DFT results

DFT (PBEsol) predicts that MgPt6Pd (No. 225) has a G_Hill of 79.51 GPa, an aggregate Young's modulus Y (VRH) of 215.0 GPa, an elastic tensor component C11 of 315.3 GPa, an elastic tensor component C12 of 205.6 GPa, an elastic tensor component C44 of 102.0 GPa and an isotropic Poisson ratio (VRH) of 0.352.

PET-OMAD-S (machine-learned potential) predicts that Mg3HgS4 (No. 215) has a G_Hill of 16.51 GPa, an aggregate Young's modulus Y (VRH) of 45.17 GPa, an elastic tensor component C11 of 69.32 GPa, an elastic tensor component C12 of 50.69 GPa, an elastic tensor component C44 of 24.23 GPa and an isotropic Poisson ratio (VRH) of 0.368.

PET-OMAD-S (machine-learned potential) gives Hf2PdN (R3m) a G_Hill of 68.20 GPa, an aggregate Young's modulus Y (VRH) of 181.4 GPa, an elastic tensor component C11 of 268.4 GPa, an elastic tensor component C12 of 122.0 GPa, an elastic tensor component C13 of 129.9 GPa and an elastic tensor component C33 of 304.9 GPa.

PET-OMat-S (machine-learned potential) predicts that TiIr (No. 62) has a G_Hill of 59.09 GPa, an aggregate Young's modulus Y (VRH) of 160.3 GPa, an isotropic Poisson ratio (VRH) of 0.357, a polycrystalline P-wave velocity of 4.526 km s⁻¹, a polycrystalline transverse sound velocity of 2.137 km s⁻¹ and a Debye characteristic temperature from elastic data of 287.7 K.

MACE-MPA-0 (machine-learned potential) predicts that SnPbGe2 (No. 26) has a G_Hill of 17.27 GPa, an aggregate Young's modulus Y (VRH) of 45.12 GPa, an isotropic Poisson ratio (VRH) of 0.306, a polycrystalline P-wave velocity of 3.093 km s⁻¹, a polycrystalline transverse sound velocity of 1.634 km s⁻¹ and a Debye characteristic temperature from elastic data of 174.6 K.

PET-OMAD-S (machine-learned potential) predicts that PtZn3 (No. 25) has a G_Hill of 57.92 GPa, an aggregate Young's modulus Y (VRH) of 153.2 GPa, an isotropic Poisson ratio (VRH) of 0.323, a polycrystalline P-wave velocity of 4.350 km s⁻¹, a polycrystalline transverse sound velocity of 2.224 km s⁻¹ and a Debye characteristic temperature from elastic data of 308.8 K.

GFN1-xTB (tight binding) predicts that Pb3HgTe4 (No. 12) has a G_Hill of 40.76 GPa, an aggregate Young's modulus Y (VRH) of 105.6 GPa, an isotropic Poisson ratio (VRH) of 0.295, a polycrystalline P-wave velocity of 3.867 km s⁻¹, a polycrystalline transverse sound velocity of 2.084 km s⁻¹ and a Debye characteristic temperature from elastic data of 224.2 K.

PET-OMAD-S (machine-learned potential) predicts that Ta8Zr3Nb (C2/m) has a G_Hill of 20.38 GPa, an aggregate Young's modulus Y (VRH) of 58.20 GPa, a highest Γ-point phonon frequency of the simulation cell of 166.2 1/cm, a ΔE_mix vs. I4/mmm Ta2Nb and I4/mmm Ta2Zr of 13.98 meV per atom, an isotropic Poisson ratio (VRH) of 0.428 and a polycrystalline P-wave velocity of 3.459 km s⁻¹.